Calculated properties

Crystal & Space group & Theory & Lowest optical phonon frequency at Γ from r2SCAN+U (negative if imaginary) [cm^-1] & Highest Γ-point phonon frequency without LO-TO splitting (r2SCAN+U) [cm^-1] & Wavenumber of the softest cell-doubling mode from r²SCAN+U (negative when imaginary) [cm^-1] & Imaginary soft-mode frequency from r2SCAN with a Hubbard U correction (most negative value, 0 if none) [cm^-1] & Highest r2SCAN+U phonon frequency [cm^-1] \\
\hline
CuNi$_4$O$_5$ & C2/m & harmonic phonons (r2SCAN+U, with PBEsol+U's Born charges) & 184 & 513 & -236 & -243 & 571 \\